compound	symmetry	system	functional	calculated energy gap [eV]
Ag2SiSe3	Cc	on the lattice of Ag2SiS3	PBEsol+D3(BJ)	1.20